First-principles data

intermetallic YMg3Cu2 (No. 194) by r²SCAN => unscreened Drude plasma energy 4.34 eV, lowest-energy plasmon 11.97 eV, plasmonic quality factor −ε1/ε2 at 633 nm 0.89, solar absorptance of an opaque sample 31 %, T_vis of a 10 nm film 34 %, width of the photon-energy range with hyperbolic dispersion 0.00 eV